DFT results

| crystal | case | theory | bond length H-O (at the defect) [Å] | distance H···O (to the nearest acceptor that the defect's H faces) [Å] |
|---|---|---|---|---|
| hexagonal La2O3 | Y_La–H_i center, charge +1, C1 symmetry | PBEsol at r2SCAN's lattice | 1.000 | 1.857 |